Calculated properties

According to DFT-r2SCAN, GeSi7 in P-43m has a K_0 of 94 GPa. According to DFT-r2SCAN, Ca2Ta2O7 in Fd-3m has a K_0 of 164 GPa. According to DFT-r2SCAN, IrCr₂B₂ in Pnnm has a K_0 of 216 GPa. According to DFT-r2SCAN, AlCo₄Fe in P3m1 has a K_0 of 187 GPa. At the DFT-r2SCAN level, InPt₅Si in P4/mmm shows a K_0 of 221 GPa. At the DFT-PBEsol level, B2 AlSc in Pm3̄m shows a K_0 of 82 GPa. At the r²SCAN+D4 level, Hf₃Te₂ in I4/mmm shows a K_0 of 50 GPa. At the r²SCAN+rVV10 level, Bi₂S₆O₂₁ in P1̄ shows a K_0 of 37 GPa. At the r²SCAN+U level, MnPbSrS₄ in Fdd2 shows a K_0 of 36 GPa. According to DFT-r2SCAN, LuBi(BO3)2 in R-3 has a K_0 of 144 GPa. According to r²SCAN+rVV10, SrBaNBr in R3̄m has a K_0 of 48 GPa. According to DFT-r2SCAN, HgRb₄S₃ in Cc has a K_0 of 15 GPa.